- B1 titanium(IV) carbide: r2SCAN meta-GGA calculated band gap 0.00 eV
- Ir(111) deposited on ZrSiO4(100) (zircon type): r2SCAN+rVV10 (remark: this method failed a lab check: a work of adhesion's change between two substrates) work of separation 1.09 J/m2, work of adhesion (capped at twice the metal surface energy) 1.09 J/m2, contact angle (CA) 129 °
- C2/m MnPS3(001)/C2/m NiPS3(001): r2SCAN+rVV10 work of separation 0.310 J/m2, shortest nearest-neighbor distance across the interface 3.80 Å, interface dipole Δ -0.0231 eV
- WSi2(110)/PtSe2 monolayer contact: r2SCAN+rVV10 with HSE06 band edges (remark: this method failed a lab check: a barrier's change between two contacts, against spectra) Φ_Bn 0.883 eV, Φ_Bp 0.858 eV
- Fe(110) deposited on YVO4(100) (zircon type): r2SCAN+rVV10 with HSE06 band edges Φ_Bn 0.418 eV
- InZnMgBiO6 (R3, rhombohedral): an estimate of the branch point (r2SCAN) charge neutrality level (CNL) measured from the top of the valence band 2.74 eV
- Fm-3m ScS(100) on F-43m GaSb(100), fit 2: r2SCAN+rVV10 (remark: this method failed a lab check: work of separation) work of separation 0.889 J/m2
- Pnma Cr3C2(001)/R-3m B6O(10-11): r2SCAN+rVV10 shortest nearest-neighbor distance across the interface 2.14 Å, interface dipole Δ -0.303 eV